Computed values

1. UTl3F8 (space group I4/mmm): HSE06 maximum absolute local magnetic moment on U (atomic-sphere integration) 0.88 μB
2. V2Gd2O7 (space group C2): HSE06 maximum absolute local magnetic moment on Gd (atomic-sphere integration) 6.86 μB, maximum absolute local magnetic moment on V (atomic-sphere integration) 0.75 μB
3. Re2ScBa4O12 (space group R-3m): HSE06 maximum absolute local magnetic moment on Re (atomic-sphere integration) 0.22 μB
4. Chevrel-phase Mo6BaS8: HSE06 maximum absolute local magnetic moment on Mo (atomic-sphere integration) 0.17 μB